## magnesium zinc selenide (MgZnSe2) (P-4m2), Co atom occupying a Mg lattice site (Co_{Mg}), ordered alloy
HSE06 hybrid DFT results
Co–Se nearest-neighbour bond length for charge 0: 2.45 Å
off-centre displacement of the Co atom at charge 0: 0.01 Å
Co–Se nearest-neighbour bond length for charge -1: 2.42 Å
off-centre displacement of the Co atom at charge -1: 0.15 Å